DFT results

compound  space group  functional  result  measured
ordered ZrI1.5Br1.5  P-62m  r2SCAN meta-GGA  atomic volume 38.7 A^3/atom  -
CdCl2-type Cl2Co  -  r²SCAN+U+rVV10 fit to orders, Monte Carlo  Néel temperature TN from a fit to the energies of magnetic orderings 20 K  Néel temperature 25 K (hexagonal layered)
B2AsP  I-42d  r2SCAN meta-GGA  magnetic moment 0.00 μB/atom  -
emplectite BiCuS2  -  DFT (PBE)  magnetic moment 0.00 μB/atom  -
CaCs2F6V  Fm-3m  r2SCAN meta-GGA  maximum local magnetic moment 2.29 μB; volume magnetization μ0M 0.00 T; energy of the lowest non-ferromagnetic order relative to the ferromagnetic state 0.0 meV per magnetic atom  -
ordered Ta1.5Nb1.5Au  R32  r2SCAN meta-GGA  formation energy -0.09 eV/atom  -
Na5Co2F12  R3  r²SCAN+U  computed band gap Eg 1.13 eV  -
LiO6ReTi  P312  r2SCAN meta-GGA  magnetic moment 0.00 μB/atom  -